First-principles data

Within r2SCAN+rVV10, CrRh4 [I4/m] (+1% uniaxial strain along [100], other dimensions held) is found to have a magnetic moment of 0.34 μB/atom.
Within LDA, BaBi2S4 [R-3m, No. 166] is found to have a conduction-band effective mass of 0.27 m0.